Simulation summary

MACE-MPA-0 (machine-learned potential) gives hexagonal SnZrScN [P$\bar{6}$m2] a minimum optical phonon frequency ω$_{min}$ at the Γ point (imaginary modes negative) of 60.96 cm⁻¹.
EAM (force field) gives orthorhombic Pt$_6$Co$_5$ [Immm] (remark: doubtful: it relaxed to a cell whose proportions differ from the given one's by over 8%) a minimum optical phonon frequency ω$_{min}$ at the Γ point (imaginary modes negative) of 44.48 cm⁻¹.
PBEsol predicts that orthorhombic Al$_2$PtCo$_3$Ir$_2$ [Pmmm] has a minimum optical phonon frequency ω$_{min}$ at the Γ point (imaginary modes negative) of 88.08 cm⁻¹.
SevenNet-l3i5 (machine-learned potential) predicts that orthorhombic BiNbTaO$_7$F [Amm2] has a minimum optical phonon frequency ω$_{min}$ at the Γ point (imaginary modes negative) of -289.3 cm⁻¹.
PET-OMat-S (machine-learned potential) predicts that tetragonal Ga$_2$WTi$_2$ [P4/mbm] has a minimum optical phonon frequency ω$_{min}$ at the Γ point (imaginary modes negative) of 80.64 cm⁻¹.
MACE-MPA-0 (machine-learned potential) predicts that YIrGe2 [Cmcm] has a minimum optical phonon frequency ω$_{min}$ at the Γ point (imaginary modes negative) of -40.46 cm⁻¹.
PBEsol gives CrMnCo4Al2 [P4/mmm] a minimum optical phonon frequency ω$_{min}$ at the Γ point (imaginary modes negative) of 150.3 cm⁻¹.
PET-OMat-S (machine-learned potential) gives trigonal In$_3$Au$_4$Y$_2$ [P$\bar{3}$m1] a minimum optical phonon frequency ω$_{min}$ at the Γ point (imaginary modes negative) of 30.23 cm⁻¹.
PET-MAD-S 1.6+D3(BJ) (machine-learned potential) gives C28H30O2S2 [P-1] (at 2 GPa) a minimum optical phonon frequency ω$_{min}$ at the Γ point (imaginary modes negative) of 48.79 cm⁻¹.
rVV10 gives rhombohedral Bi$_2$Sr$_3$O$_4$Te$_2$ [R$\bar{3}$m] a minimum optical phonon frequency ω$_{min}$ at the Γ point (imaginary modes negative) of 18.11 cm⁻¹.
GFN1-xTB (tight binding) gives SiGe [P-6m2] a minimum optical phonon frequency ω$_{min}$ at the Γ point (imaginary modes negative) of 49.58 cm⁻¹.
WC predicts that NbRuGe [P-6m2] has a minimum optical phonon frequency ω$_{min}$ at the Γ point (imaginary modes negative) of 117.8 cm⁻¹.
PBEsol predicts that tetragonal Ni$_6$MnTa [P4/mmm] has a minimum optical phonon frequency ω$_{min}$ at the Γ point (imaginary modes negative) of 134.5 cm⁻¹.
rVV10 predicts that monoclinic C$_5$H$_{12}$N$_2$S [P2$_1$/c] (under 2 GPa pressure) (remark: doubtful: the cell isn't fully relaxed) has a minimum optical phonon frequency ω$_{min}$ at the Γ point (imaginary modes negative) of 48.11 cm⁻¹.
PBEsol predicts that tetragonal Sc$_2$BC$_2$ [I4/mmm] (biaxial ε$_∥$ = -0.75%, (001) plane) has a minimum optical phonon frequency ω$_{min}$ at the Γ point (imaginary modes negative) of 213.9 cm⁻¹.
SevenNet-l3i5 (machine-learned potential) gives tetragonal Cu$_{12}$WMg$_3$ [P4/mmm] a minimum optical phonon frequency ω$_{min}$ at the Γ point (imaginary modes negative) of 52.67 cm⁻¹.
PET-OMAD-S (machine-learned potential) gives Ca3Cu2Hg2P4 [P-3m1] a minimum optical phonon frequency ω$_{min}$ at the Γ point (imaginary modes negative) of 30.21 cm⁻¹.
GFN1-xTB (tight binding) predicts that monoclinic ordered Ge$_{0.75}$Si$_{0.25}$ [P2$_1$/m] (biaxial ε$_∥$ = +2%, (001) plane) has a minimum optical phonon frequency ω$_{min}$ at the Γ point (imaginary modes negative) of 51.02 cm⁻¹.
PET-OMat-S (machine-learned potential) predicts that tetragonal Pt$_3$RhSr$_2$Si$_4$ [P$\bar{4}$m2] has a minimum optical phonon frequency ω$_{min}$ at the Γ point (imaginary modes negative) of 68.22 cm⁻¹.
PBEsol gives PdAu2Sn4 [R-3m] a minimum optical phonon frequency ω$_{min}$ at the Γ point (imaginary modes negative) of 27.78 cm⁻¹.
rigid-ion Morse (force field) gives orthorhombic Li$_2$SnO$_3$ (lithium stannate) [Cmc2$_1$] a minimum optical phonon frequency ω$_{min}$ at the Γ point (imaginary modes negative) of 46.58 cm⁻¹.
PBEsol predicts that tetragonal Ni$_5$Fe [P4/mmm] has a minimum optical phonon frequency ω$_{min}$ at the Γ point (imaginary modes negative) of 115.8 cm⁻¹.
MACE-MPA-0 (machine-learned potential) gives tetragonal CuFe [P4/mmm] a minimum optical phonon frequency ω$_{min}$ at the Γ point (imaginary modes negative) of 163.8 cm⁻¹.
HSE03 gives Y2W [I4/mmm] a minimum optical phonon frequency ω$_{min}$ at the Γ point (imaginary modes negative) of 99.64 cm⁻¹.